Simulation summary

## Ca2Al2S5 (P-3m1), on the lattice of Ca2Al2Se5
PBEsol+D3(BJ) results
directionally averaged hole effective mass (harmonic mean): 0.761 mₑ

## Y$_2$O$_2$Te (yttrium oxytelluride) (I4/mmm, No. 139)
r2SCAN meta-GGA results
directionally averaged hole effective mass (harmonic mean): 0.439 mₑ